compound  space group  theory  E_f [eV atom⁻¹]
cubic CaAuAgIn  F-43m  PET-OMAD-S (machine-learned potential)  -0.46